DFT results

Q: What does DFT (PBEsol) give for a neutral C vacancy (site 3 of 3) in C<sub>3</sub>Hf<sub>2</sub>N<sub>3</sub>Ti<sub>4</sub> (#1) (24-site supercell)?
A: The N(E) within ~0.4 eV of E<sub>F</sub> is 0.332 states/eV per atom.

Q: What does EAM (force field) give for the (100) surface of WMo5 (P2/m) (10.9 Å film)?
A: The surface energy is 2.83 J m-2.

Q: What does PET-OMat-S (machine-learned potential) give for K-site Y in Bi<sub>2</sub>K (#227) (1 out of 8)?
A: The energy of substitution is 0.77 eV.

Q: What does rSCAN give for AsB<sub>2</sub>Sb(11-20) surface (#160) (8.9 Å slab)?
A: The electron affinity χ is 4.64 eV.

Task: estimate the DFT (r2SCAN) result for C-site P (site 2 of 6) in C<sub>2</sub>SiTi (#156) (1 out of 24).
Answer: lattice constant a 3.197 Å, lattice parameter c 16.19 Å, average nearest-neighbor distance at the 4-coordinate dopant site 2.301 Å and per-atom volume change ΔV/V<sub>0</sub> 2.157 %

Task: estimate the DFT (PBE) result for Hf<sub>2</sub>N<sub>3</sub>Ti(10-10) surface (#164) (10.9 Å slab).
Answer: work function Φ 3.97 eV

Q: What does DFT (LDA) give for theta-aluminum oxide(001) surface (#12) (11.0 Å slab) (remark: doubtful: it includes the strain energy of another functional's geometry)?
A: The surface energy is 1.84 J m-2.
In the lab, Al2O3 (phase not stated) shows a mean surface energy of 0.905 J/m² (face).

Task: estimate the DFT (PBEsol) result for Si substituting for Ge (next to 3 Ag and 6 Sc) in ScAgGe (P-62m) (1 in 9).
Answer: N(E) within ~0.4 eV of E<sub>F</sub> 0.246 states/eV per atom